Formula	Space group	System	Theory	Remark	Result
hydroxylated α-Al2O3(0001) (15.3 bridging OH/nm²)	-	N atom (in a molecule with no bond to the surface; bonded to H, C and Si; accepting an H bond from O) of intact adsorbed SiH2(NHtBu)2, at a coverage of 0.73/nm²	r²SCAN ΔSCF on r²SCAN+rVV10 geometries	its lab check passed, but had no case like this	N 1s binding energy (referenced to the vacuum level of the adsorbate-free surface, calibrated to one measured line) 402.89 eV
thermal ALD of NiAl on Al-terminated NiAl(100) from Ni(CO)4, then AlH(CH3)2	-	doses: 10 Pa for 2 s then 100 Pa for 10 s, with 5 s purges	a mean-field microkinetic model on rev-vdW-DF2 (worse than guessing on published processes)	this model missed its lab check; growth from the precursor alone may be false; the model has no sink for the precursor's carbon, so any that stays limits growth; saturation is unsure, as dense layers rebuild the surface; the cycles deposit an excess of the co-reactant's metal, with solid C favoured; the co-reactant alone keeps depositing its own metal	net Al atom uptake per ALD cycle at 400 °C 1e+06 atoms/nm²; net Ni atom uptake per ALD cycle at 400 °C 0.00 atoms/nm²
4H-SiC	-	Pt at the Si position, 4H polytype, charge 0, spin 1, on the hexagonal site of Si, about Cs symmetry, nucleus: C with 4 Si at 1.88 to 1.89 Å, 4.76 Å from the atom with the most spin, mean of 4 alike	r²SCAN on HSE06 geometries	the ground state is unsure; in a test radical the isotropic part was over 25% off the all-electron value	isotropic ¹³C hyperfine coupling constant 8.03 MHz; axial component b of the carbon-13 hyperfine tensor (A∥ = a + 2b) 1.19 MHz
monoclinic HfO2	-	defect pair of F at the O position and In at the Hf position, charge +1, spin 1/2, on the O site with 3 Hf at a mean 2.08 Å, about C1 symmetry, nucleus: In with 6 O at 2.09 to 2.31 Å and 1 F at 2.38 Å, part of the defect, 2.2 Å from the atom with the most spin	HSE06	the isotropic part lacks core polarization	A_iso(¹¹⁵In) -82.3 MHz; ¹¹⁵In dipolar hyperfine coupling T (A∥ = A_iso + 2T) -1.58 MHz
Ga dangling bond back-bonded to three N atoms near the Al2O3/Al0.25Ga0.75N(0001) interface	-	0.9 Å into the Al0.25Ga0.75N from interface 1, the Ga face, (0001), of Al0.25Ga0.75N against Al2O3, total charge 0, reaction: Ga-H + NH3 → Ga-NH2 + H2	HSE06	one path at one site in one model; an end point may not be fully relaxed; the path dips below its start; not checked against measurements	reactant-state energy measured from the neutral passivated site and a gas-phase NH3 molecule at infinite separation 1.36 eV
CuBe	No. 221	stretched along [110], otherwise unconstrained	r²SCAN	past the first instability in r2SCAN	lateral strain normal to both the tensile axis and [001] at 7.5% elongation 1.2 %; lateral strain normal to both the tensile axis and [001] at 10% elongation 1.5 %; lateral strain normal to both the tensile axis and [001] at 12.5% elongation 1.8 %; lateral strain normal to both the tensile axis and [001] at 15% elongation 2.0 %; lateral strain normal to both the tensile axis and [001] at 17.5% elongation 2.1 %; lateral strain normal to both the tensile axis and [001] at 20% elongation 2.2 %
bixbyite In2O3	No. 206	defect pair of Mg at the In position and Mg at the In position, charge -1, spin 1/2, on the In site with 6 O at a mean 2.18 Å and the In site with 6 O at a mean 2.19 Å, about C1 symmetry, nucleus: Mg with 6 O at 2.12 to 2.26 Å, part of the defect, 2.26 Å from the atom with the most spin	DD-PBE0 on HSE06 geometries	this charge is never the stable one	²⁵Mg quadrupolar coupling constant CQ 5.73 MHz; site spin magnetisation (Voronoi-cell integration) -0.004 electrons
non-crystalline SiO2 of normal mass density from a bond-switching simulation	-	reaction Si-O + HBr → Si-Br + H-O of one molecule with one Si-O bond, pre-reaction complex at one 1.64 Å bond chosen for a low-energy transition state, attacked Si bonded to 4 O, leaving O bonded to 2 Si, Si–O–Si angle 113°	r²SCAN+rVV10	the glass is a bond-switching model	distance between the attacked Si and the leaving O 1.65 angstrom; r(Si_attacked–Br_molecule) 3.57 angstrom; r(Br_mol···H_transferred) 1.43 angstrom; separation between the departing oxygen and the hydrogen being transferred 2.67 angstrom
oxygen vacancy near the Si2N2O/Si(001) interface	-	within a-Si2N2O, 1.9 Å beyond interface 1, first shell of 2 Si	r²SCAN	one site in one model; one charge is only metastable; the same calculation in HSE06 missed its lab check	defect level (+2/0) above EV of silicon -1.04 eV; defect level (+1/0) above EV of silicon -2.23 eV
amorphous phase of In-Ga-Zn-O with 4:1:1 cation stoichiometry	-	O atom (bonded to 3 In; 2.78 Å from the defect) at an O vacancy holding one H (charge +1; as H on metal; the missing O was bonded to 4 In; nearest metals In at 2.1 Å, In at 2.3 Å, In at 2.5 Å, In at 2.6 Å and Ga at 3.3 Å)	r²SCAN	such values missed their lab check; a learned potential made the glass	C_Q (e²qQ/h) of ¹⁷O 5.71 MHz; quadrupolar asymmetry 0.34
a-TiSi2O6	-	one CO2 molecule, at one cell's bottleneck, in a ring of 1 Ti, 7 Si and 8 O atoms, centred 1.98 Å from the nearest atom of the undisturbed glass, closest contact C to O 2.42 Å, at the transition state	r²SCAN+rVV10	a learned potential made the glass; for the intact gas, which may also react with the glass	net AIM charge on the molecule -0.06 e; bond length (maximum over the molecule's bonds) 1.169 angstrom; maximum atomic displacement of the glass 0.78 angstrom; strain energy E_strain of the host glass 0.51 eV
non-crystalline Si3N4 with surface concentrations [NH2] = 4.3 nm⁻² and [NH] = 4.3 nm⁻²	-	etch step (*N)3SiF + HF(g) → (*N)2SiF2 + *NH (HF breaking the Si-N back bond, with a neighbouring group of the surface as the proton's relay), at the silicon atom that originally has one 1.61 Å Si-F bond and 1.74, 1.74 and 1.75 Å Si-N bonds, losing the 1.74 Å bond, 1.16 nm² per cell	r²SCAN+rVV10	not checked against measurements; a proton is already shared or passed in the adsorbed state; one patch of a glass that a learned potential made; one site of one small amorphous model; the surface is metastable, as it has a lower form	energy of adsorption before reaction (negative = favourable) -0.89 eV
elementary step Si2Cl6* → SiCl2SiCl3* + Cl* over Co/Si-terminated CoSi(100) with 20.5 Co adatoms per nm²	-	1.17 nm² of surface per periodic cell	rev-vdW-DF2	further bonds break past the saddle	dTS(Si-Cl), breaking bond 2.21 angstrom; imaginary frequency of the transition state (magnitude, rigid slab) 103 cm⁻¹; total net Bader charge of the adsorbed species in the TS geometry -0.32 e; ZPE correction to the forward barrier -0.02 eV
ZrI3 adsorbed on Al-terminated D023-ZrAl3(110)	-	-	RPBE//rev-vdW-DF2	the same calculation in rev-vdW-DF2 missed its lab check	adsorption energy, with more negative values meaning stronger binding -2.20 eV; energy of formation from Zr(s), HI(g) and H2(g) -4.82 eV
a-InGaZnO4 model prepared by cooling at 3 K/ps	-	O atom (bonded to 2 In and 2 Ga at 1.89 to 2.25 Å), melt-quench model no. 6, without defects	r²SCAN with semicore states	such values missed their lab check; a learned potential made the glass	C_Q (e²qQ/h) of ¹⁷O -2.41 MHz
O out-diffusion at the Cu(100) surface	-	3 O* per cell, areal density 5.1 nm⁻², weakest-binding O emerging from its minimum-energy site ≤ 2.15 Å deep to its minimum-energy surface site, other O* staying adsorbed	rev-vdW-DF2	not checked against measurements	overall energy barrier without zero-point correction 0.44 eV; barrier zero-point correction ΔZPE -0.01 eV; frequency prefactor evaluated at 300 °C 5.3e+12 s⁻¹
amorphous indium-gallium oxide (1:5 In:Ga)	-	In atom (neighbours O at 2.07, 2.11, 2.16, 2.18, 2.24 and 2.24 Å; nearest metal Ga at 2.88 Å; 3.06 Å from the defect) at interstitial H (charge +1; as a hydroxyl; nearest metals Ga at 2.4 Å, Ga at 2.6 Å, Ga at 2.9 Å, Ga at 2.9 Å and In at 3.1 Å)	LAK ΔSCF on r²SCAN geometries	not checked against measurements; a learned potential made the glass; includes a lasting rearrangement of the glass; without the cell's charged background, about 0.2 eV higher per unit of positive charge	In 3d core-level binding energy shift relative to the In average in the defect-free film -0.33 eV
acetic acid adsorbed on InP(100)-(2×2), ending in P dimers with one H each	-	molecular adsorption, coverage 0.72 nm⁻²	r²SCAN+rVV10	not checked against measurements	Ead (negative values indicate attraction to the surface) -0.76 eV
YAG (Y3Al5O12)	Ia-3d	vanadium (V, which isn't a vacancy) on Al's site, on the 16a site with 6 O neighbours at a mean 1.92 Å	DD-RSH-CAM	this method missed its lab check on levels	zero-phonon line energy E_ZPL for capture of an electron by the defect with charge +1 4.77 eV; relaxation energy for electron capture in charge state +1 1.20 eV; average phonon energy ⟨ħω⟩ for electron trapping at a defect of charge +1 89 meV; lower bound to the Huang-Rhys S factor for electron capture at a centre in charge state +1 13.5; classical electron capture barrier for charge state +1 2.67 eV; luminescence band maximum for radiative capture of an electron by the defect with charge +1 3.58 eV
the reaction CHCHCHC* → C2H2* + CHC* on Si/Ti-terminated C54-TiSi2(131) (axes a < b < c)	-	-	optB88-vdW//rev-vdW-DF2	not checked against measurements	reaction energy with each species adsorbed separately 0.53 eV
solid Zn2(C6H12NS2)4 (C6H12NS2 has SMILES CCN(C(=S)[S-])C(C)C)	-	molecular solid, P21/c, 2 f.u. per primitive cell	r²SCAN-D4//rev-vdW-DF2	the same calculation in rev-vdW-DF2 missed its lab check on differences between like compounds; melting and decomposition are ignored; this method overstates metal-organics' vapor pressures, on average over tenfold	log10 vapour pressure (Pa) at 200 °C 2.5; log10 vapour pressure (Pa) at 250 °C 4.0; log10 vapour pressure (Pa) at 300 °C 5.3
Si(111), with one CH3 on each top Si atom	-	Ru atom (in HO2Ru; bonded to H and 2 O, and to C of the surface) of reacted RuO4 (split into HORu (with H from the slab, on C) and 3 × O (on Si)), coverage 0.87 per nm²	HSE06 ΔSCF on r²SCAN+rVV10 geometries	its lab check passed, but had no case like this; its calibration, in a metal, may not carry over; other products may be lower; less sure, as electrons probably drifted into a level that the hole pulls down; less sure for a transition metal in a compound	Ru 3d5/2 binding energy (referenced to the vacuum level of the adsorbate-free surface, calibrated to one measured line) 285.49 eV
ScF3(100), fivefold site	-	reaction Sc* + 3 F* + PEt3(g) → Sc vacancy + ScF3(PEt3)(g) at a top Sc atom (originally bonded to 5 F), simulation cell with a 1.62 nm² cross-section parallel to the surface	r²SCAN+rVV10	not checked against measurements; includes a rearrangement of the surface; the vacancy's form may be peculiar to r2SCAN+rVV10	overall energy of reaction per atom etched 3.92 eV
amorphous ZrF4	-	reaction Zr(CH3)3* + F* + CH4(g) → Zr(CH3)4* + HF(g) at a top Zr atom (originally bonded to 6 F), simulation cell with a 1.39 nm² cross-section parallel to the surface	RPBE//r²SCAN+rVV10	not checked against measurements; one site of one small amorphous model	reaction energy of the ligand's uptake 3.06 eV